DFT results

formula, space group, case, method, result
orthorhombic Be1 Cd2 O3, Cmc21, electrons, r²SCAN + SOC, Seebeck coefficient at 300 K and a carrier concentration of 1e+18 cm⁻³ -321 μV/K; Seebeck coefficient at 300 K and a carrier concentration of 1e+19 cm⁻³ -142 μV/K; Seebeck coefficient at 300 K and a carrier concentration of 1e+20 cm⁻³ -39 μV/K
tetragonal Hg1 Mg1 S2, P-4m2, electrons, r²SCAN + SOC, Seebeck coefficient at 300 K and a carrier concentration of 1e+18 cm⁻³ -282 μV/K; Seebeck coefficient at 300 K and a carrier concentration of 1e+19 cm⁻³ -113 μV/K; Seebeck coefficient at 300 K and a carrier concentration of 1e+20 cm⁻³ -31 μV/K
monoclinic C7 Y4, P21/c, electrons, HSE06 + SOC, Seebeck coefficient at 300 K and a carrier concentration of 1e+18 cm⁻³ -571 μV/K; Seebeck coefficient at 300 K and a carrier concentration of 1e+19 cm⁻³ -375 μV/K; Seebeck coefficient at 300 K and a carrier concentration of 1e+20 cm⁻³ -193 μV/K; Seebeck coefficient at 300 K and a carrier concentration of 1e+21 cm⁻³ -56 μV/K
olivine-type Mg2SiS4, -, electrons, HSE06 + SOC, Seebeck coefficient at 300 K and a carrier concentration of 1e+18 cm⁻³ -408 μV/K; Seebeck coefficient at 300 K and a carrier concentration of 1e+19 cm⁻³ -216 μV/K; Seebeck coefficient at 300 K and a carrier concentration of 1e+20 cm⁻³ -72 μV/K; Seebeck coefficient at 300 K and a carrier concentration of 1e+21 cm⁻³ -34 μV/K
tetragonal Ag1 K1 Se1, P4/nmm, electrons, HSE06 + SOC, Seebeck coefficient at 300 K and a carrier concentration of 1e+18 cm⁻³ -289 μV/K; Seebeck coefficient at 300 K and a carrier concentration of 1e+19 cm⁻³ -118 μV/K; Seebeck coefficient at 300 K and a carrier concentration of 1e+20 cm⁻³ -32 μV/K
monoclinic Ca2 P2 S6, P21/c, electrons, HSE06 + SOC, Seebeck coefficient at 300 K and a carrier concentration of 1e+18 cm⁻³ -630 μV/K; Seebeck coefficient at 300 K and a carrier concentration of 1e+19 cm⁻³ -432 μV/K; Seebeck coefficient at 300 K and a carrier concentration of 1e+20 cm⁻³ -244 μV/K; Seebeck coefficient at 300 K and a carrier concentration of 1e+21 cm⁻³ -102 μV/K
CaAgAlF6, P-31c, electrons, HSE06 + SOC, Seebeck coefficient at 300 K and a carrier concentration of 1e+18 cm⁻³ -429 μV/K; Seebeck coefficient at 300 K and a carrier concentration of 1e+19 cm⁻³ -235 μV/K; Seebeck coefficient at 300 K and a carrier concentration of 1e+20 cm⁻³ -78 μV/K
ZnBeS2, Pmn21, holes, r²SCAN + SOC, Seebeck coefficient at 300 K and a carrier concentration of 1e+18 cm⁻³ 548 μV/K; Seebeck coefficient at 300 K and a carrier concentration of 1e+19 cm⁻³ 350 μV/K; Seebeck coefficient at 300 K and a carrier concentration of 1e+20 cm⁻³ 154 μV/K; Seebeck coefficient at 300 K and a carrier concentration of 1e+21 cm⁻³ 38 μV/K
rhombohedral Bi6 O12 Se1, R-3, holes, HSE06 + SOC, Seebeck coefficient at 300 K and a carrier concentration of 1e+18 cm⁻³ 636 μV/K; Seebeck coefficient at 300 K and a carrier concentration of 1e+19 cm⁻³ 438 μV/K; Seebeck coefficient at 300 K and a carrier concentration of 1e+20 cm⁻³ 247 μV/K; Seebeck coefficient at 300 K and a carrier concentration of 1e+21 cm⁻³ 94 μV/K
tetragonal Ba1 Bi2 Zn1, I4/mmm, electrons, HSE06 + SOC, Seebeck coefficient at 300 K and a carrier concentration of 1e+18 cm⁻³ 38 μV/K; Seebeck coefficient at 300 K and a carrier concentration of 1e+19 cm⁻³ 38 μV/K; Seebeck coefficient at 300 K and a carrier concentration of 1e+20 cm⁻³ 29 μV/K; Seebeck coefficient at 300 K and a carrier concentration of 1e+21 cm⁻³ -51 μV/K
tetragonal Ba3 In2 O6, I4/mmm, holes, HSE06 + SOC, Seebeck coefficient at 300 K and a carrier concentration of 1e+18 cm⁻³ 567 μV/K; Seebeck coefficient at 300 K and a carrier concentration of 1e+19 cm⁻³ 370 μV/K; Seebeck coefficient at 300 K and a carrier concentration of 1e+20 cm⁻³ 178 μV/K; Seebeck coefficient at 300 K and a carrier concentration of 1e+21 cm⁻³ 40 μV/K
monoclinic Pb1 S4 Tl2 Zr1, C2/c, holes, HSE06 + SOC, Seebeck coefficient at 300 K and a carrier concentration of 1e+18 cm⁻³ 374 μV/K; Seebeck coefficient at 300 K and a carrier concentration of 1e+19 cm⁻³ 186 μV/K; Seebeck coefficient at 300 K and a carrier concentration of 1e+20 cm⁻³ 56 μV/K; Seebeck coefficient at 300 K and a carrier concentration of 1e+21 cm⁻³ 23 μV/K